DFT results

Crystal & Case & Functional & Remark & Result \\
\hline
the reaction Ru(tmm)(CO)3* → Ru(tmm)(CO)2* + CO* on Ru(0001) precovered with 5.0 O per nm² & 1.59 nm² cell, tmm: trimethylenemethane & rev-vdW-DF2 & - & d(Ru–C) at the transition state for the bond being cleaved 2.97 Å; imaginary frequency of the transition state (magnitude, rigid slab) 84 1/cm; q$_{Bader}$(ads) at the TS -0.64 e; ZPVE correction to the forward barrier height -0.01 eV \\
gas-phase dissociation InMe(CF3)⁻ → InMe + CF3⁻ & - & ωB97M-V//ωB97X-D3(BJ) & not checked against measurements & reaction energy for dissociation at 0 K 1.51 eV \\